Computed values

C1 Ge2 Mn2 Zr2(100) surface in I4/mmm, 9.5 Å thick film by HSE03 => calculated band gap 0.00 eV
Si1 Ta1 W1 in Pnma, Mo substitutional on Ta (Mo_Ta), on 1 of 8 sublattice sites by DFT-HSE06 (remark: doubtful: the cell isn't fully relaxed) => substitution energy 0.93 eV
β-U₂N₃(0001) surface, 17.0 Å thick film by rVV10 => calculated band gap 0.00 eV
Mo2 Rh1 Ta3 in Cmmm by PET-OMAD-S (machine-learned potential) => volume 16.1 Å³ per atom
Ba2 Mg4 S1 Te5 in C2 by mBEEF => hole mass (harmonic mean over directions) 0.420 m_e
Sr2ScO3F in P4/nmm, (100) surface, 6.0 Å film by SOGGA => ionization potential 3.87 eV
anatase-type ZrO₂(110) surface, 5.7 Å thick film by DFT-r2SCAN => surface energy 1.56 J/m² [experiment: ZrO2 (monoclinic, P21/c): mean surface energy = 3.4 J/m² (surface enthalpy, anhydrous surface, averaged over facets, calorimetry on nanoparticles)]
F6 Mg1 Pb1 in R-3 by GW (G0W0@HSE06) => calculated gap between filled and empty levels 7.644 eV
C1 Ge4(11-20) surface in R-3m, 3.7 Å thick film by DFT-HSE06 => density of states within about 0.2 eV of the Fermi level 0.459 states/eV per atom
As1 La1 Ni1 Rh1 Sn1 in P4/nmm by vdW-DF-cx => density of states within about 0.2 eV of the Fermi level 0.635 states/eV per atom
Ag9Cu in P4/m, (101) surface, 6.8 Å film by DFT-r2SCAN => surface energy 1.13 J/m²
Ag1 Al4 Co2 in R-3m by DFT-PBEsol (remark: without LO-TO splitting) => top optical phonon 364 cm⁻¹
B2 W1 in R-3m by DFT-HSE06 (remark: doubtful: it includes the strain energy of another functional's geometry) => energy of formation -0.35 eV per atom
Cu1 La1 O3 in R-3c by HISS => density of states within about 0.4 eV of the Fermi level 0.169 states/eV per atom
ScPd5Sb in P4/mmm, neutral Pd vacancy (12-fold site), 28-atom cell by MN15-L => density of states within about 0.4 eV of the Fermi level 0.260 states/eV per atom
Ba1 P2 Zr1(11-20) surface in R-3m, 7.8 Å thick film by r²SCAN+SOC => electron affinity 2.88 eV
Co1 P1 Se1 in Pbca by r²SCAN+rVV10 => energy of formation -0.52 eV per atom
Ag4 O12 P2 Ta1 V1 in Cm by HLE16 (remark: doubtful) => mean electron mass 5.74 electron masses
O12 Sr4 Ta1 Ti3 in Im-3m, neutral Ti vacancy (V_Ti), 40-atom supercell, referenced to the pure elements by DFT-r2SCAN => defect formation energy 11.11 eV
Al1 Sn5 Zn6 Zr4 in Fmmm by DFT-r2SCAN => density of states within about 0.4 eV of the Fermi level 0.408 states/eV per atom
Ag1 Ga1 S1 Te1 in Cc by DFT-HSE06 => lattice constant a 8.594 Å, lattice constant b 8.614 Å, lattice constant c 6.923 Å, density 5.386 g/cm³, mean distance to the nearest neighbour 2.454 Å, β of the conventional cell 125.8 °
Au3 Ga2 Y1(110) surface in C2/m, 8.5 Å thick film by DFT-r2SCAN => work function 3.95 eV
Al1 Pt2 Y1 in R-3m by r²SCAN+D3(BJ)+SOC => density of states within about 0.2 eV of the Fermi level 0.451 states/eV per atom, mean Fermi velocity 6.051 10⁵ m/s
Bi1 Hf4 Sb3 Ti8 in Cm by DFT-r2SCAN => volume 19.7 Å³ per atom
WP2 in Cmc21, C substituting for P (5-fold site), 12.5% C by DFT-PBEsol => density of states within about 0.4 eV of the Fermi level 0.249 states/eV per atom
hexagonal WC in P-6m2, Mn substituting for W, 1 in 18 by optPBE-vdW (remark: doubtful: it includes the strain energy of another functional's geometry) => substitution energy 1.05 eV
Al1 Co4 Ge4 Si3 in I-42m by DFT-r2SCAN => density of states within about 0.4 eV of the Fermi level 0.482 states/eV per atom, energy of mixing from CoSiGe and CoAlGe in the P4/nmm structure -8.659 meV/atom
Mo3 Se8 Ti1 in Pmm2, Sb substitutional on Se (Sb_Se) (site 3 of 4), on 1 of 16 sublattice sites by r²SCAN+rVV10 => substitution energy 2.04 eV
Ca2AgCu2 in C2/c, (010) surface, 11.1 Å film by HSEsol => density of states within about 0.2 eV of the Fermi level 0.429 states/eV per atom
corundum-type V2O3 in R-3c, Mg substituting for V, 6.25% Mg by HSEsol => density of states within about 0.4 eV of the Fermi level 0.138 states/eV per atom, spin polarisation near the Fermi level 100 %, net spin moment of the cell 29 μB, largest spin moment on one atom 1.638 μB
Al2 As4 B1 Ga1 in R3m by HSE12 => calculated widest gap near the Fermi level 1.201 eV, calculated gap between filled and empty levels 1.201 eV
Al2 Cl8 Ti1 in C2/c by r²SCAN+D3(BJ)-ATM => calculated widest gap near the Fermi level 3.150 eV, calculated gap between filled and empty levels 1.094 eV